First-principles data

We ran r2SCAN on ZnO in the P63mc structure containing 5.9×10²⁰ tantalum impurities per cubic centimeter on 1.39% of the zinc lattice positions (periodic impurity array (q = 0), undoped r2SCAN latt. params., site sym. 3m, w/o SOC) (remark: not checked against measurements; another form is close in energy, and other methods may prefer it) and found that its electron Fermi energy (E$_F$ − E$_c$) with the donors replaced by host atoms and their electrons compensated by jellium is 0.872 eV.
When a vacancy of O next to a vacancy of Y in cubic Y2O3 [Ia-3] (charge 0, spin 1/2, on the Y site with 6 O at a mean 2.28 Å, about C1 symmetry, nucleus: Y with 6 O at 2.12 to 2.39 Å, 2.39 Å from the atom with the most spin) is calculated with HSE06 (remark: this charge is never the stable one), the spin-up minus spin-down electron count in the atom's Voronoi cell is -0.006 electrons, the s-orbital spin population in the atom's PAW sphere is -0.001 electrons, the PAW-sphere p spin population of the atom is -0.004 electrons and the d-projected spin magnetization within the atom's PAW sphere is -0.007 electrons.
We ran r2SCAN+rVV10 on the etch step (*O)(*Si)(*SiH)SiH + HCl(g) → (*O)(*SiH)SiHCl + *SiH (HCl breaking the Si-Si back bond; O inserted in one of its back bonds) on Si(100)-(2×1):H with one H per dimer atom (cell area 1.18 nm²) (remark: this method missed its lab check on barriers) and found that its reaction barrier measured from the adsorbed initial state is 1.59 eV.
When the etch step (*O)SiF3 + H2O(g) → *OH + SiF3(OH)(g) (H2O breaking the last Si-O back bond; once the site has reacted with 2 HF) on a-SiO$_2$ with 4.1 F atoms/nm² (Si center with bond distances of 1.56, 1.57 and 1.57 Å to F and 1.60 Å to O before reaction, 1.60 Å bond cleaved, 1.45 nm² simulation cell) is calculated with HSE06-D3(BJ)//r2SCAN+rVV10 (remark: one edge is a state of the slab's back; one patch of a glass that a learned potential made; one site of one small amorphous model; the surface is metastable, as it has a lower form), the vacuum-aligned lowest unoccupied level of the product slab, free of gaseous products is -1.83 eV.
When SiCl$_3$F on (131)-oriented C54 TiSi$_2$ with a mixed Si/Ti terminating layer (crystal axes chosen so that a < b < c) is calculated with r2SCAN+rVV10//rev-vdW-DF2 (remark: the same calculation in rev-vdW-DF2 missed its lab check), the E$_{ad}$ (negative = bound) is -0.80 eV and the energy of formation from HF(g), SiH$_4$(g), HCl(g) and H$_2$(g) is -4.66 eV.
We ran HSE06//r2SCAN+rVV10 on the fluorinated anatase TiO$_2$ (001) surface (4.7 terminal F/nm²) with 3.1 HF/nm² adsorbed (1.28 nm² supercell) (remark: a rebuilt layer, which a real surface needn't reach) and found that its energy of the highest occupied electronic state in the slab's upper half, with the vacuum level at zero is -8.95 eV and its E$_{CBM}$ − E$_{vac}$ for the slab's top half is -5.09 eV.
When the reaction Al(CH3)2Cl* → Al(CH3)2* + Cl* on Al-terminated RuAl(100) precovered with 1.9 tmm per nm² (1.07 nm² cell, tmm: trimethylenemethane) is calculated with r2SCAN+rVV10//rev-vdW-DF2 (remark: the same calculation in rev-vdW-DF2 missed its lab check on clean surfaces' barriers; the barrier may be too high, as the path starts above the reactants' lowest state; the program warned about an electronic state), the intrinsic activation energy of the surface step, from the adsorbed reactant is 0.79 eV, the transition-state energy relative to the gas-phase reactant is -1.21 eV and the transition-state energy relative to that on the clean surface, both referenced to the gas phase is 0.07 eV.
We ran rev-vdW-DF2 on atomic Cl adsorbed on Ni-terminated δ-Ni2Si(100) (axes b < a < c) precovered with 7.6 O per nm² (1.05 nm² cell) (remark: the surface itself rearranges; the layer has a lower arrangement that the search missed; may include a further rebuilding of the surface) and found that its net atoms-in-molecules (AIM) charge of the adsorbate is -0.60 e, its adsorbate-induced work function change is -0.05 eV and its wavenumber of the stiffest harmonic adsorbate mode is 301 cm-1.